HSE06 hybrid DFT predicts that an O vacancy with extra H and F, near the a-HfO2/a-SiO2 interface (in the amorphous HfO2, 0.3 Å away from interface 1) (remark: one site in one model; a metastable level; the glass itself may hold the carrier; this method missed its lab check) has an E_t − E_v (+2/+1), a-HfO2 of 4.66 eV and an E_t − E_v (0/-1), a-HfO2 of 5.38 eV.